Calculated properties

ωB97X-D3(BJ) run on Si(CH₂CH₃)(CH₃)₃ + Zn(C₂H₅)₂ → Si(CH₂CH₃)₂(CH₃)₂ + Zn(C₂H₅)(CH₃) TS (ligand exchange, gas phase), singlet reaction channel finished: length of the Si-C bond being cleaved = 2.33 Å, Si-C Mayer bond order (breaking bond) = 0.44, length of the Zn-C bond being cleaved = 2.15 Å, Zn-C Mayer bond order (breaking bond) = 0.45, Si-C distance (forming bond) = 2.31 Å, Mayer bond order (MBO) of the Si–C bond being formed = 0.47
ωB97X-D3(BJ) run on saddle point for gas-phase formation of CH₃GeH₂Si(CH₃)₂CH₃ from Si(CH₃)₄ and GeH₂ by insertion, singlet reaction channel finished: length of the Si-C bond being cleaved = 2.25 Å, Si-C Mayer bond order (breaking bond) = 0.53, Si-Ge distance (forming bond) = 2.45 Å, Mayer bond order (MBO) of the Si–Ge bond being formed = 0.69, Ge-C distance (forming bond) = 2.25 Å, Mayer bond order (MBO) of the Ge–C bond being formed = 0.60
ωB97X-D3(BJ) run on product complex of the gas-phase reaction Ru(cyclo[CHCHCHCHN])(EtCp) + Si(CH3)(OSiH3)3 → Ru(cyclo[CHCHCHCHN])(CH3) + Si(OSiH3)3(cyclo[C(CH2CH3)CHCHCHCH]), singlet; second reactant: a molecular model of a methyl; surface modeled: a low-k organosilicate finished: r(Si–C) for the bond made in the reaction = 1.87 Å, Mayer bond order of the new Si–C bond made by the reaction = 0.94
B3LYP-D4/C-PCM run on the first transition state in the aqueous cleavage of the Si-C bond of SiF3-CH2SiH3 (a cluster model of SiC or SiCO) by H3PO4, 3 further explicit waters, etchant at 1 mol/L, associative path; at this point: 2 Si-O bonds form finished: distance between the central Si and the leaving C = 1.874 Å, magnitude of the imaginary vibrational frequency = 82 1/cm
ωB97X-D3(BJ) run on product complex in the Zn(SiCl₃)(C₂H₅) + SiCl₃CH₂CH₃ silylation channel of the gas-phase Zn(C₂H₅)₂ + Si₂Cl₆ reaction, singlet spin state finished: r(Si–C) for the bond made in the reaction = 1.84 Å, Mayer bond order of the new Si–C bond made by the reaction = 1.15
B3LYP-D4/C-PCM run on first transition state in the aqueous cleavage of the Si-C bond of Si(OH)3-C6H5 (a cluster model of a low-k film, as made or after a plasma) by F⁻, 3 further explicit waters, etchant at 1 mol/L, associative path; at this point: Si-F forms finished: distance between the central Si and the leaving C = 1.857 Å, magnitude of the imaginary vibrational frequency = 167 1/cm, Si-F distance (forming bond) = 2.284 Å, entering group–reaction centre–leaving group angle = 84 deg
ωB97X-D3(BJ) run on ligand-exchange reaction SiH₂(CH₃)₂ + SiH₄ → SiH₃CH₃ + SiH₃CH₃ in the gas phase finished: bond length r(Si–C) (reactant 1, reacting bond) = 1.87 Å, Mayer bond order of the reacting Si-C bond in the first reactant = 1.10, Si Hirshfeld charge (first reactant) = 0.34 e, length of the silicon–hydrogen bond that reacts in the second reactant = 1.48 Å, Mayer bond order (MBO) of the reactive Si–H bond in the second reactant = 0.96, Hirshfeld charge of the silicon atom in the second reactant = 0.29 e
B3LYP-D4/C-PCM run on intermediate in the aqueous cleavage of the Si-C bond of Si(OH)F2-CH2SiH3 (a cluster model of SiC or SiCO) by OH⁻ with N(CH3)4⁺, 3 further explicit waters, etchant at 1 mol/L, its parts already together, associative path; at this point: adduct finished: distance between the central Si and the leaving C = 1.876 Å
B3LYP-D4/C-PCM run on the intermediate in the aqueous cleavage of the Si-C bond of Si(OH)3-CH3 (a cluster model of a low-k organosilicate) by HF, 6 further explicit waters, etchant at 1 mol/L, associative path; at this point: adduct finished: distance between the central Si and the leaving C = 1.863 Å, length of the new Si-F bond = 1.706 Å, entering group–reaction centre–leaving group bond angle = 97 deg
B3LYP-D4/C-PCM run on aqueous SiF3-CH2NH2, before any attack on the bond shown by the dash finished: distance between the central Si and the leaving C = 1.837 Å
ωB97X-D3(BJ) run on reactant complex of the gas-phase ligand exchange Al(CH3CH(CH3)O)(CH3)2 + SiCl(CH3)3 → Al(CH3CH(CH3)O)(CH3)Cl + Si(CH3)4, singlet spin state finished: r(Si–C) for the bond made in the reaction = 3.94 Å, Mayer bond order of the new Si–C bond made by the reaction = 0.00
B3LYP-D4/C-PCM run on second transition state in the aqueous oxidation of the Si-C bond of Si(OSiH3)(OH)2-CH3 (a cluster model of a low-k organosilicate) by H2O2 with F⁻, 3 further explicit waters, etchant at 1 mol/L, its parts already together, multistep oxidation; at this point: C-O forms, Si-C breaks, O-O breaks and 2 H transfers finished: distance between the central Si and the leaving C = 2.015 Å, magnitude of the imaginary vibrational frequency = 559 1/cm
ωB97X-D3(BJ) run on bimolecular gas-phase exchange SiHCl₂CH₂CH₃ + Zn(C₂H₅)₂ → SiHCl(CH₂CH₃)₂ + Zn(C₂H₅)Cl finished: length of the newly formed Si–C bond in the first product = 1.86 Å, BO_Mayer(Si–C) of the new bond in product 1 = 1.09, Hirshfeld partial charge on the Si atom of the first product = 0.36 e, r_Zn–Cl (new bond in product 2) = 2.11 Å, Zn–Cl Mayer bond order in the second product (new bond) = 1.02, charge on the zinc centre in the second product by Hirshfeld partitioning = 0.50 e
B3LYP-D4/C-PCM run on the second transition state in the aqueous cleavage of the Si-C bond of SiF3-C6H5 (a cluster model of a low-k film, as made or after a plasma) by F⁻, 3 further explicit waters, etchant at 1 mol/L, associative path; at this point: Si-O forms finished: distance between the central Si and the leaving C = 1.868 Å, magnitude of the imaginary vibrational frequency = 48 1/cm, Si-O distance (forming bond) = 2.939 Å, entering group–reaction centre–leaving group angle = 178 deg
ωB97X-D3(BJ) run on vapor-phase SiHCl insertion into a bond of SiCl(CH₃)₃ producing CH₃SiHClSiCl(CH₃)CH₃ finished: bond length r(Si–C) (reactant 1, reacting bond) = 1.86 Å, Mayer bond order of the reacting Si-C bond in the first reactant = 1.15, Si Hirshfeld charge (first reactant) = 0.39 e
ωB97X-D3(BJ) run on product complex of the gas-phase reaction Ru(C2H5)Cp(CO)2 + SiH(OSiH3)3 → RuH(C2H5)(CO)2 + Si(OSiH3)3(cyclo[CHCHCHCHCH]), singlet; second reactant: a molecular model of a hydride; surface modeled: silica finished: r(Si–C) for the bond made in the reaction = 1.86 Å, Mayer bond order of the new Si–C bond made by the reaction = 1.05
B3LYP-D4/C-PCM run on intermediate in the aqueous cleavage of the Si-C bond of Si(OH)2F-CH3 (a cluster model of a low-k organosilicate) by H3PO4, 3 further explicit waters, etchant at 1 mol/L, associative path; at this point: adduct finished: distance between the central Si and the leaving C = 1.859 Å
ωB97X-D3(BJ) run on transition state of the gas-phase ligand exchange PtH2(MeCp)(CH3) + SiH4 → PtH3(MeCp) + SiH3CH3, singlet reaction channel finished: Si-C distance (forming bond) = 2.13 Å, Mayer bond order (MBO) of the Si–C bond being formed = 0.66
B3LYP-D4/C-PCM run on the first transition state in the aqueous cleavage of the Si-C bond of SiH-CH2 at a corner of the cage Si4(CH2)6, whose other corners bear H (a cluster model of SiC) by F⁻, 3 further explicit waters, etchant at 1 mol/L, associative path; at this point: Si-F forms finished: distance between the central Si and the leaving C = 1.953 Å, magnitude of the imaginary vibrational frequency = 141 1/cm, Si-F distance (forming bond) = 2.218 Å, entering group–reaction centre–leaving group angle = 171 deg
ωB97X-D3(BJ) run on the transition state of the gas-phase ligand exchange SiH(CH3)3 + SiCl(CH3)3 → SiHCl(CH3)2 + Si(CH3)4, singlet path, step 1 of 2 finished: r(Si–C) for the bond made in the reaction = 2.30 Å, Mayer bond order of the new Si–C bond made by the reaction = 0.48
ωB97X-D3(BJ) run on bimolecular gas-phase exchange SiBr₃CH₃ + Al(CH₃)₃ → SiBr₂(CH₃)₂ + Al(CH₃)₂Br finished: length of the newly formed Si–C bond in the first product = 1.85 Å, BO_Mayer(Si–C) of the new bond in product 1 = 1.18, Hirshfeld partial charge on the Si atom of the first product = 0.34 e, r_Al–Br (new bond in product 2) = 2.27 Å, Al–Br Mayer bond order in the second product (new bond) = 1.12, charge on the aluminum centre in the second product by Hirshfeld partitioning = 0.55 e